Calculated properties

| Crystal | Case | Functional | Remark | Result |
|---|---|---|---|---|
| amorphous 3:1:1 indium-gallium-zinc oxide | In atom (bonded to 6 O at 2.08 to 2.31 Å), quenched, defect-free, sample ID 8 | r²SCAN | such values missed their lab check, which had only other elements; a learned potential made the glass | C_Q (e²qQ/h) of ¹¹⁵In -195 MHz; quadrupole asymmetry parameter η 0.57 |
| amorphous ternary oxide containing indium and zinc in a mole ratio of 5 to 1 | In atom (bonded to 5 O; 2.98 Å from the defect) at an O vacancy holding two H (charge +2; as one H on metal and a hydroxyl; the missing O was bonded to 2 In and 1 Zn; nearest metals Zn at 1.8 Å, In at 2.2 Å, In at 2.5 Å, In at 3.4 Å and In at 3.4 Å) | LAK on r2SCAN geometries | such values missed their lab check, which had only other elements; a learned potential made the glass | C_Q (e²qQ/h) of ¹¹⁵In 203 MHz |
| amorphous ternary oxide containing indium and gallium in a mole ratio of 2 to 1 | In atom (bonded to 5 O; to 6 O without the defect; 2.50 Å from the defect) at interstitial H (charge -1; as a hydroxyl; nearest metals In at 2.4 Å, In at 2.5 Å, In at 2.5 Å, In at 2.9 Å and Ga at 3.2 Å) | HSE06 on r2SCAN geometries | such values missed their lab check, which had only other elements; a learned potential made the glass; it may ionize in a larger cell; metals trap two of the electrons, and in HSE06 such forms are almost never as stable as charge +1; includes a lasting rearrangement of the glass; the sign means little, as η is near 1 | C_Q (e²qQ/h) of ¹¹⁵In 242 MHz |
| amorphous In-Ga oxide (In:Ga = 3:1) | In atom (bonded to 5 O; to 6 O without the defect; 2.55 Å from the defect) at an O vacancy holding one H (charge +1; as H on metal; the missing O was bonded to 2 In and 2 Ga; nearest metals Ga at 1.9 Å, In at 2.3 Å, Ga at 2.4 Å, In at 2.5 Å and Ga at 3.4 Å) | LAK on r2SCAN geometries | such values missed their lab check, which had only other elements; a learned potential made the glass; the structure isn't a minimum in HSE06; includes a lasting rearrangement of the glass | C_Q (e²qQ/h) of ¹¹⁵In -240 MHz |
| amorphous 4:1:1 indium-gallium-zinc oxide | In atom (bonded to 4 O; 3.28 Å from the defect) at an O vacancy with one H 3.6 Å away (charge -1; as H on metal; the missing O was bonded to 2 In, 1 Ga and 1 Zn; the metals nearest to the vacant site are Zn at 1.8 Å, In at 1.8 Å, Zn at 2.5 Å, In at 2.7 Å and In at 3.5 Å) | r²SCAN | such values missed their lab check, which had only other elements; a learned potential made the glass; it may ionize in a larger cell; metals trap two of the electrons, and in HSE06 such forms are almost never as stable as charge +1 | C_Q (e²qQ/h) of ¹¹⁵In -160 MHz; quadrupole asymmetry parameter η 0.38 |
| amorphous In-Zn oxide (In:Zn = 1:2) | In atom (with a share of the trapped electrons; neighbours O at 2.11, 2.16 and 2.39 Å; nearest metal In at 3.10 Å; 3.88 Å from the defect) at an O vacancy holding one H (charge -1; as H on metal; the missing O was bonded to 2 In and 2 Zn; nearest metals Zn at 1.9 Å, In at 2.1 Å, Zn at 2.4 Å, In at 2.5 Å and Zn at 2.9 Å) | HSE06 on r2SCAN geometries | such values missed their lab check, which had only other elements; a learned potential made the glass; it may ionize in a larger cell; metals trap two of the electrons, and in HSE06 such forms are almost never as stable as charge +1; includes a lasting rearrangement of the glass | C_Q (e²qQ/h) of ¹¹⁵In 339 MHz; quadrupole asymmetry parameter η 0.65 |
| amorphous ternary oxide containing indium and gallium in a mole ratio of 1 to 2 | In atom (bonded to 6 O at 2.01 to 2.59 Å), quenched, defect-free, sample ID 3 | HSE06 on r2SCAN geometries | such values missed their lab check, which had only other elements; a learned potential made the glass; the sign means little, as η is near 1 | C_Q (e²qQ/h) of ¹¹⁵In -242 MHz |
| amorphous In-Ga-Zn oxide (In:Ga:Zn = 2:1:3) | In atom (bonded to 5 O; 3.75 Å from the defect) at an O vacancy with one H 3.6 Å away (charge -1; as H on metal; the missing O was bonded to 1 In, 2 Ga and 1 Zn; the metals nearest to the vacant site are Ga at 1.3 Å, In at 1.7 Å, Zn at 2.7 Å, Ga at 3.1 Å and Zn at 3.3 Å) | LAK on r2SCAN geometries | such values missed their lab check, which had only other elements; a learned potential made the glass; metals trap two of the electrons, and in HSE06 such forms are almost never as stable as charge +1 | C_Q (e²qQ/h) of ¹¹⁵In -166 MHz |